Simulation summary

FeLiPtTi(110) [F4̄3m, no. 216] (8.3 Å thin film) was studied in PBEsol, where its calculated band gap equals 0.00 eV. C₅MoW₄ [P6̄m2, no. 187] was studied in HSE06, where its density of electronic states g(E) within roughly 0.4 eV on either side of the Fermi level equals 0.116 states/eV per atom, its G_VRH equals 307.6 GPa, its Young's modulus (Voigt–Reuss–Hill average) equals 741.4 GPa, its second-order elastic constant C11 equals 759.0 GPa, its second-order elastic constant C12 equals 262.5 GPa and its second-order elastic constant C13 equals 173.7 GPa. A neutral Mg vacancy (site 1 of 5) in InMg₁₄Sn [P4/mmm, no. 123] (32-atom simulation cell, with respect to the elemental phases) was studied in TM (remark: doubtful: it includes the strain energy of another functional's geometry), where its defect formation energy equals 0.94 eV. Within PBEsol, InNSc₂(101̄0) [P6₃/mmc, no. 194] (14.0 Å thin film) is found to have a work function φ of 3.33 eV. A neutral B vacancy (site 3 of 3) in B₃TaTi [Cmcm, no. 63] (50-atom supercell) was studied in r²SCAN, where its density of electronic states g(E) within roughly 0.4 eV on either side of the Fermi level equals 0.181 states/eV per atom. Within HSE06, CdHgTe₂(110) [I4̄2d, no. 122] (9.2 Å thin film) is found to have a surface energy per unit area of 0.17 J/m². MnBeTe2 [Cm] was studied in LDA (remark: not the ground state; doubtful: it includes the strain energy of another functional's geometry), where its formation energy equals 0.10 eV atom⁻¹. Within AK13, an Ir-on-Ru substitution in AgF₆Ru [P3̄1c, no. 163] (sublattice concentration 1/6) is found to have a net μ_spin per cell of 17 μ_B and a highest spin magnetic moment among all atomic sites of 2.170 μ_B. A Bi-on-Si substitution (site 2 of 4) in Si₄Sn [C2/c, no. 15] (sublattice concentration 1/24) was studied in optPBE-vdW (remark: doubtful), where its substitutional energy equals 1.17 eV. AsGeSbZn [I2₁2₁2₁, no. 24] was studied in MACE-MPA-0 (machine-learned potential), where its S-wave velocity of the polycrystalline material equals 1.933 km/s and its ΘD (elastic) equals 216.9 K. Within PBEsol+SOC, a neutral N-on-S antisite defect in Li₉NS₃ [Pm3̄m, no. 221] (52-atom supercell) is found to have a net μ_spin per cell of 0.999 μ_B, a highest spin magnetic moment among all atomic sites of 0.397 μ_B and a magnitude of the largest atomic orbital magnetic moment of 0.002 μ_B. Within PBEsol, B₄BaPt₄(001) [I4/m, no. 87] (7.0 Å thin film) (remark: doubtful: this method may have relaxed the cell to another structure than the given one) is found to have a surface energy per unit area of 1.58 J/m². A Na-on-Ba substitution in Ba₂O₆SrTe [R3̄, no. 148] (sublattice concentration 1/8) was studied in HSE06 (remark: doubtful: it includes the strain energy of another functional's geometry), where its substitutional energy equals 5.75 eV. Nb₈Pb [I4/mmm, no. 139] was studied in SevenNet-0 (machine-learned potential), where its volume equals 18.9 A^3/atom. The (101) surface of U2O2Te [I4/mmm] (7.4 Å film) was studied in vdW-DF2 (remark: doubtful), where its work function φ equals 2.92 eV. Ag₂I₄KLi [I222, no. 23] was studied in PBEsol, where its median ħω of optical transitions equals 5.800 eV. Within r²SCAN, CNbTi₂ [C2/m, no. 12] is found to have a density of electronic states g(E) within roughly 0.2 eV on either side of the Fermi level of 0.824 states/eV per atom and an average electron speed at the Fermi level of 3.079 10⁵ m/s. A neutral Bi-on-Cu antisite defect in BiCuGeY₂ [P6₃/mmc, no. 194] (30-atom simulation cell, with respect to the elemental phases) was studied in MACE-MPA-0 (machine-learned potential), where its defect formation energy equals 1.59 eV. A Sb-on-Se substitution in H₂HfSe [R3m, no. 160] (sublattice concentration 1/16) was studied in HISS (remark: doubtful), where its net μ_spin per cell equals 0.250 μ_B and its highest spin magnetic moment among all atomic sites equals 0.062 μ_B. HfSe₂SnTe₂ [P3̄m1, no. 164] was studied in rVV10, where its density of electronic states g(E) within roughly 0.4 eV on either side of the Fermi level equals 0.232 states/eV per atom. BiC₂Y₄Zn(112̄0) [P6̄m2, no. 187] (3.6 Å thin film) was studied in r²SCAN, where its mean distance to the closest neighbouring atom equals 2.476 Å, its distance between the top and bottom atomic planes of the slab equals 2.071 Å and its minimum nearest-neighbour distance equals 2.257 Å. A neutral Rb vacancy in Cs₃Hg₂RbSn₂ [Pm, no. 6] (32-atom supercell) was studied in PBEsol (remark: doubtful: the moment doesn't fit the electron count, so bands are partly filled on this k-mesh), where its calculated max. energy gap near EF equals 0.355 eV and its calculated occupied-unoccupied gap equals 0.000 eV. A (010) film of FePd5 (about 11 Å thick) was studied in PBEsol+DMFT, where its largest local d moment surviving at long times in the paramagnet equals 3.027 μ_B and its maximum instantaneous local moment of a d shell equals 3.131 μ_B. Within OFR2, AgC₃Ti₄ [P6₃/mmc, no. 194] is found to have a density of electronic states g(E) within roughly 0.4 eV on either side of the Fermi level of 0.453 states/eV per atom. Within GAM, Fe₄Pd₅(110) [I4/mmm, no. 139] (11.3 Å thin film) (remark: doubtful: it includes the strain energy of another functional's geometry) is found to have a surface energy per unit area of 1.84 J/m². Within PBEsol+D3(BJ), CaFHO(100) [Pmn2₁, no. 31] (10.6 Å thin film) (remark: doubtful: it includes the strain energy of another functional's geometry) is found to have a surface energy per unit area of 0.95 J/m². Ga₃Ir₂NiTi₃ [P6̄2m, no. 189] was studied in MACE-MPA-0 (machine-learned potential), where its bulk elastic modulus equals 146 GPa. CoNi₃Pt [R3m, no. 160] was studied in EAM (force field), where its bulk elastic modulus equals 180 GPa. Within r²SCAN+D3(BJ)-ATM, a C-on-B substitution in BRu₂Si₂Y₂ [C2/m, no. 12] (sublattice concentration 1/4) is found to have a density of electronic states g(E) within roughly 0.4 eV on either side of the Fermi level of 0.389 states/eV per atom. Within HSE06, AlGa₈Pd₆ [R3̄, no. 148] is found to have a density of electronic states g(E) within roughly 0.4 eV on either side of the Fermi level of 0.214 states/eV per atom. Within r²SCAN+SOC, a neutral Pd vacancy (12-fold site) in Pd₅SnY [P4/mmm, no. 123] (28-atom supercell) is found to have a density of electronic states g(E) within roughly 0.4 eV on either side of the Fermi level of 0.211 states/eV per atom. A nanosheet of CdCl₆V₂ [C2/m, no. 12] (2 ML) was studied in HSE06 (remark: not the ground state), where its total magnetic moment per atom equals 0.67 μB per atom.